crystal & space group & case & theory & surface energy [J/m²] \\
\hline
cubic OsTcTi$_{2}$(221) surface & Fm-3m, cubic & - & DFT (r2SCAN) & 3.12 \\
monoclinic Ga$_{2}$BaAs$_{2}$(10-1) surface & P2$_{1}$/c, monoclinic & - & r²SCAN+rVV10 & 0.64 \\
triclinic NbCa$_{35}$N$_{12}$Te$_{18}$(110) surface & P1, triclinic & - & r²SCAN+rVV10 & 0.72 \\
ScTi2N2 & Immm & (105) surface & r²SCAN+rVV10 & 2.08 \\
TcCuAl2 & P4/mmm & (100) surface & DFT (r2SCAN) & 2.06 \\
zinc blende BiGa(110) surface & - & - & RPBE & 0.23 \\
monoclinic CdAg$_{2}$SiSeS$_{3}$(110) surface & Cm, monoclinic & - & DFT (r2SCAN) & 0.44 \\
CuBe2GaTe4 & I-42m & (110) surface & r²SCAN+rVV10 & 0.53 \\
tetragonal ordered In$_{0.75}$Ga$_{0.25}$P(101) surface & I-42m, tetragonal & - & r²SCAN+rVV10 & 1.11 \\
Y3SnN2 & P63/mmc & (10-10) surface & DFT (r2SCAN) & 1.11 \\
Zn2Si2AsP3 & C2 & (11-1) surface & DFT (r2SCAN) & 0.92 \\
rhombohedral Ta$_{12}$Ca$_{7}$SiO$_{38}$(10-11) surface & R3, rhombohedral & - & DFT (r2SCAN) & 0.76 \\
tetragonal TaZrN(210) surface & P4/nmm, tetragonal & - & r²SCAN+rVV10 & 2.66 \\
hexagonal TiS(10-11) surface & P-6m2, hexagonal & - & DFT (r2SCAN) & 1.58 \\
monoclinic Sb$_{3}$Te$_{2}$S$_{2}$(20-1) surface & C2/m, monoclinic & - & r²SCAN+rVV10 & 0.26 \\
hexagonal Sn$_{3}$GaHf$_{5}$(11-22) surface & P6$_{3}$/mcm, hexagonal & - & DFT (r2SCAN) & 1.64 \\